First-principles data

CsNaSe in P4/nmm, Hg_Na center, 1 of 8 replaced by MS-B86bl → calculated HOMO-LUMO energy gap ΔEHL 0.000 eV
GaAl4N5 in Cm, neutral V_N center (site 2 of 5), 50-atom supercell by r2SCAN50 → calculated HOMO-LUMO energy gap ΔEHL 3.271 eV, net magnetic moment of the simulation cell (spin only) 1 μB, largest single-site spin moment (m_max) 0.081 μB
NbVO5 in P4/nmm, neutral native vanadium interstitial, 28-atom supercell by N12-SX → calculated HOMO-LUMO energy gap ΔEHL 0.351 eV, net magnetic moment of the simulation cell (spin only) 5 μB, largest single-site spin moment (m_max) 1.774 μB
SnMoSe4, freestanding sheet by HSE06 hybrid DFT → calculated HOMO-LUMO energy gap ΔEHL 0.000 eV
RbBrCl2 in P63/mmc, Se_Br center, 1 of 8 replaced by DD-RSH-CAM → calculated HOMO-LUMO energy gap ΔEHL 4.012 eV, net magnetic moment of the simulation cell (spin only) 1 μB, largest single-site spin moment (m_max) 0.572 μB
In2GaAlTe4 in I-42m, neutral Ga interstitial, 32-atom cell by DFT (PBEsol) → calculated HOMO-LUMO energy gap ΔEHL 0.000 eV
Al4PAsSb2 in P3m1, neutral Sb vacancy (site 2 of 2), 32-atom cell by DFT-LDA → calculated HOMO-LUMO energy gap ΔEHL 0.000 eV
In7GaP6As2 in P3m1, Sn_In center (site 7 of 7), 1 of 21 replaced by r2SCAN meta-GGA → calculated HOMO-LUMO energy gap ΔEHL 0.000 eV
SnGe9Si2 in Cm by DFT-LDA → calculated HOMO-LUMO energy gap ΔEHL 0.112 eV
Ga5Al3N4P4 in Pm, neutral P vacancy (site 4 of 4), 32-atom cell by HSE06 hybrid DFT → calculated HOMO-LUMO energy gap ΔEHL 0.000 eV
InO in I4/mmm, Pb_In center, doped with 25% lead by DFT (PBEsol) → calculated HOMO-LUMO energy gap ΔEHL 0.000 eV
SrTi2Nb2O6 in P4/mmm, neutral V_Nb center, 33-atom supercell by vdW-DF2 → calculated HOMO-LUMO energy gap ΔEHL 0.000 eV
In3GaN4 in P-4m2, B substituting for Ga, 1 in 8 by r2SCAN+rVV10 → calculated HOMO-LUMO energy gap ΔEHL 0.187 eV
NaCl-type SnSe, Ta_Sn center, 1 of 16 replaced by HSE06 hybrid DFT (remark: doubtful: the moment doesn't fit the electron count, so bands are partly filled on this k-mesh) → calculated HOMO-LUMO energy gap ΔEHL 0.000 eV, net magnetic moment of the simulation cell (spin only) 2 μB, largest single-site spin moment (m_max) 1.389 μB
Pb3SnSe2Te2 in P4mm, In_Sn center, 1 of 4 replaced by HSE06 hybrid DFT → calculated HOMO-LUMO energy gap ΔEHL 0.000 eV
3R-CuInO2, Zr_Cu center, 1 of 13 replaced by DFT (PBEsol) → calculated HOMO-LUMO energy gap ΔEHL 0.000 eV